First-principles data

ordered Sn0.5Si0.5O2 (P312, no. 149), 88% unlike-species pairs, P312 ordering by rSCAN (remark: doubtful: it includes the strain energy of another functional's geometry) → energy relative to the ordered P63 structure -1.250 meV/atom